Computed values

- a-SiO2 slab with 4.1 surface OH per nm², reaction O-H* + WCl5 → O-WCl4* + HCl at a full inhibitor layer of bis(dimethylamino)dimethylsilane (bound by SiMe2(NMe2)2 + H* → SiC4H12N* + C2H7N; 2.1 per nm²), at a gas pressure of 10 Pa, in a 1.45 nm² simulation cell: transition-state theory on optB88-vdW//r²SCAN+rVV10 (remark: not checked against measurements; an unconfirmed saddle; one patch of a glass that a learned potential made; the slab has a lower form; with estimated vibrations) Arrhenius activation energy of the surface reaction starting from the adsorbed state at 400 °C 1.05 eV, base-10 logarithm of the unimolecular rate constant from the adsorbed state in s⁻¹ at 400 °C 5.4, log10 of the backward rate constant (s⁻¹) at 400 °C 11.7, log10 of the reaction probability per surface collision at 400 °C -4.2